Li2SiF6 (P321, trigonal) was studied in HSE06, on the structure from r2SCAN+rVV10, where its HSE06 electronic dielectric constant equals 1.92.